When BaLa2CdO5 (space group I4/mcm) is calculated with r2SCAN, the nearest neighbours (Cd–O) is 2.14 Å, the nearest neighbours (La–O) is 2.29 Å and the nearest neighbours (Ba–O) is 3.03 Å.
When LaPdF6 (space group P-1) is calculated with r2SCAN, the nearest neighbours (Pd–F) is 1.94 Å and the nearest neighbours (La–F) is 2.44 Å.
We ran r2SCAN on Sc2NiRh (space group P4/mmm) and found that its nearest neighbours (Sc–Ni) is 2.76 Å and its nearest neighbours (Sc–Rh) is 2.76 Å.
We ran r2SCAN on Pd2Pt3Sb2 (space group C2/m) and found that its nearest neighbours (Pt–Sb) is 2.66 Å, its nearest neighbours (Pd–Sb) is 2.68 Å and its nearest neighbours (Pt–Pt) is 2.68 Å.
When Tl2BaThS4 (space group P2/m) is calculated with r²SCAN+rVV10, the nearest neighbours (Th–S) is 2.75 Å, the nearest neighbours (Ba–S) is 3.08 Å and the nearest neighbours (Tl–S) is 3.17 Å.
We ran r2SCAN on Y3Pt4Al4 (space group Immm) and found that its nearest neighbours (Pt–Al) is 2.56 Å and its nearest neighbours (Y–Pt) is 2.95 Å.
When Rb4TeSe (space group P4/mmm) is calculated with r²SCAN+rVV10, the nearest neighbours (Rb–Se) is 3.50 Å and the nearest neighbours (Rb–Te) is 3.62 Å.
We ran r2SCAN on Au2Zn2Sb (space group I4/mmm) and found that its nearest neighbours (Au–Zn) is 2.62 Å and its nearest neighbours (Au–Sb) is 3.05 Å.
When SbXeF7 (space group P2_1/c) is calculated with r²SCAN+rVV10, the nearest neighbours (Sb–F) is 1.87 Å and the nearest neighbours (Xe–F) is 1.91 Å.
When CsAm2Cl8 (space group C2/m) is calculated with r²SCAN+rVV10, the nearest neighbours (Am–Cl) is 2.75 Å and the nearest neighbours (Cs–Cl) is 3.45 Å.
We ran r2SCAN on AgF (space group Pmmn) and found that its nearest neighbours (Ag–F) is 2.40 Å.
When AcPuN3 (space group C2/m) is calculated with r2SCAN, the nearest neighbours (Pu–N) is 1.91 Å and the nearest neighbours (Ac–N) is 2.69 Å.
We ran r²SCAN+U on lithium copper fluorosulfate (LiCu(SO4)F) (space group C2/c) and found that its nearest neighbours (S–O) is 1.45 Å, its nearest neighbours (Li–F) is 1.89 Å and its nearest neighbours (Cu–F) is 1.90 Å.
When Y5Fe2Se2 (space group Cmcm) is calculated with r2SCAN, the nearest neighbours (Fe–Fe) is 2.32 Å, the nearest neighbours (Y–Fe) is 2.90 Å and the nearest neighbours (Y–Se) is 2.99 Å.
We ran r²SCAN+rVV10 on CaHfBi (space group P4/nmm) and found that its nearest neighbours (Hf–Hf) is 3.10 Å, its nearest neighbours (Hf–Bi) is 3.12 Å and its nearest neighbours (Ca–Bi) is 3.16 Å.
We ran r2SCAN on MnPd3Pt3 (space group R-3) and found that its nearest neighbours (Mn–Pt) is 2.75 Å, its nearest neighbours (Pd–Pt) is 2.75 Å and its nearest neighbours (Pt–Pt) is 2.75 Å.
We ran r²SCAN+rVV10 on Sr3Au2Bi2 (space group C2/m) and found that its nearest neighbours (Au–Au) is 2.77 Å, its nearest neighbours (Au–Bi) is 2.98 Å and its nearest neighbours (Sr–Au) is 3.16 Å.
When K5TeO6 (space group C2/m) is calculated with r2SCAN, the nearest neighbours (Te–O) is 1.94 Å and the nearest neighbours (K–O) is 2.62 Å.
When BaRh2Al3 (space group Cmcm) is calculated with r2SCAN, the nearest neighbours (Rh–Al) is 2.50 Å and the nearest neighbours (Ba–Al) is 3.31 Å.
We ran r2SCAN on RhPdPtSb (space group P4/nmm) and found that its nearest neighbours (Rh–Sb) is 2.70 Å and its nearest neighbours (Pd–Pt) is 2.77 Å.
We ran r2SCAN on CaSeO4 (space group I41/amd) and found that its nearest neighbours (Se–O) is 1.64 Å and its nearest neighbours (Ca–O) is 2.39 Å.
When LiFeO2 (space group Pna21) is calculated with r²SCAN+U, the nearest neighbours (Fe–O) is 1.87 Å and the nearest neighbours (Li–O) is 1.97 Å.
We ran r2SCAN on Zr6ZnN (space group P-1) and found that its nearest neighbours (Zr–N) is 2.20 Å and its nearest neighbours (Zr–Zn) is 2.72 Å.
We ran r2SCAN on Ba3Au4Zn2In2 (space group P-3m1) and found that its nearest neighbours (Au–Zn) is 2.71 Å, its nearest neighbours (Au–In) is 2.78 Å and its nearest neighbours (Ba–Au) is 3.40 Å.
We ran r²SCAN+rVV10 on SrCaAg2Br6 (space group R3) and found that its nearest neighbours (Ag–Br) is 2.82 Å, its nearest neighbours (Ca–Br) is 2.88 Å and its nearest neighbours (Sr–Br) is 3.01 Å.
We ran r2SCAN on La3Au2Si4 (space group C2/m) and found that its nearest neighbours (Si–Si) is 2.39 Å, its nearest neighbours (Au–Si) is 2.46 Å and its nearest neighbours (La–Si) is 3.23 Å.
We ran r2SCAN on Fr2NaAu2 (space group C2/c) and found that its nearest neighbours (Au–Au) is 2.92 Å, its nearest neighbours (Na–Au) is 3.10 Å and its nearest neighbours (Fr–Au) is 3.61 Å.
We ran r2SCAN on La3EuO4Cl4 (space group Pmm2) and found that its nearest neighbours (Eu–O) is 2.30 Å, its nearest neighbours (La–O) is 2.37 Å, its nearest neighbours (La–Cl) is 3.15 Å and its nearest neighbours (Eu–Cl) is 3.18 Å.
We ran r2SCAN on Sc2Pt9Au (space group P4/mmm) and found that its nearest neighbours (Sc–Pt) is 2.77 Å, its nearest neighbours (Pt–Au) is 2.80 Å and its nearest neighbours (Pt–Pt) is 2.80 Å.
We ran r²SCAN+rVV10 on C19H18ClNO (space group P-1) and found that its nearest neighbours (H–O) is 0.98 Å, its nearest neighbours (H–N) is 1.04 Å, its nearest neighbours (C–H) is 1.08 Å, its nearest neighbours (C–C) is 1.38 Å, its nearest neighbours (C–O) is 1.41 Å and its nearest neighbours (H–Cl) is 2.08 Å.
We ran r²SCAN+rVV10 on Cs2NpBr5Cl (space group I4mm) and found that its nearest neighbours (Np–Cl) is 2.59 Å, its nearest neighbours (Np–Br) is 2.76 Å and its nearest neighbours (Cs–Br) is 3.85 Å.
When Sr2GaRuO6 (space group C2/m) is calculated with r2SCAN, the nearest neighbours (Ru–O) is 1.95 Å, the nearest neighbours (Ga–O) is 1.96 Å and the nearest neighbours (Sr–O) is 2.54 Å.